Calculated properties

We ran r²SCAN on rhombohedral Co3Si5 [R-3m, No. 166] and found that its shear modulus of elasticity is 106 GPa and its Young modulus is 272 GPa.
We ran r²SCAN on orthorhombic AlMn4MgB4 [Pmmm, No. 47] and found that its shear modulus of elasticity is 117 GPa and its Young modulus is 262 GPa.